Compound & Space group & Case & Method & Remark & Result & measured \\
\hline
CaBaS2 & P63/mmc & - & LDA & - & calculated minimum vertical band gap 2.460 eV & - \\
ScY2LaO6 & Cm & (010) facet, 3.7 Å slab & HSE06 & - & ionization potential (IP) 5.50 eV & - \\
LiK7O4 & P-43m & - & MACE-MPA-0 (machine-learned potential) & - & volume per atom 21.4 Å³/atom & - \\
BaSb2O6 & P-31m & - & HSE06 & - & density ρ 5.571 g/cm3; average distance from each atom to its closest neighbor 2.074 angstrom; lattice parameter a 5.319 angstrom; lattice parameter c 5.802 angstrom; average nearest-neighbor distance around Sb (CN = 6) 1.994 angstrom & a = 5.3, c = 5.75 Å (PbSb2O6 type) \\
IrTa & I41/amd & - & r2SCAN & - & lattice parameter a 3.896 angstrom; lattice parameter c 8.391 angstrom; density ρ 19.46 g/cm3; average distance from each atom to its closest neighbor 2.755 angstrom; shortest interatomic distance 2.755 angstrom & - \\
Cs2RbCr3Se6 & Cm & - & PBEsol & - & G_VRH 27.56 GPa; Young's modulus (Voigt–Reuss–Hill average) 69.46 GPa; maximum zone-centre phonon frequency ω_max of the modelled cell 254.0 1/cm; largest on-site spin moment 2.991 μB; mixing enthalpy with respect to R3m RbCrSe2 and R3m CsCrSe2 3.125 meV per atom; Poisson's ratio (Voigt–Reuss–Hill average) 0.260 & - \\
GeSbTe3 & P21/m & freestanding sheet, N = 2 layers & r2SCAN+rVV10 & - & average distance from each atom to its closest neighbor 2.867 angstrom; thickness t measured between outermost atomic centres 17.73 angstrom; average layer spacing d_avg 10.41 angstrom & - \\
MgCa2Ba & P4/mmm & (110) facet, 5.5 Å slab & MS-PBEl & - & E_vac − EF 2.38 eV & - \\
Ta3Ti3Si4 & C2 & neutral V_Ti (site 1 of 2), vs. pure elements, 30 atoms/cell & PBEsol & doubtful: it relaxed to a cell whose proportions differ from the given one's by over 8% & defect formation enthalpy ΔHf 3.90 eV & - \\
Ti4C2SSe & P-6m2 & (11-20) facet, 8.0 Å slab & HSE06 & - & E_vac − EF 3.85 eV & - \\
Zn2MgO3 & - & slab model of the (10-10) surface, film thickness ~10 Å, {211}-oriented with respect to the parent cubic axes, Cd in place of the outermost Zn & HSE06+D3(BJ) & - & calculated band gap 0.00 eV & - \\
K2NiF4-type Ca2SiO4 & - & Pt_Ca, substituted fraction x = 1/10 & HSE06 & - & calculated occupied-unoccupied gap 2.569 eV; net magnetic moment of the simulation cell (spin only) 2 μB; largest on-site spin moment 1.411 μB & - \\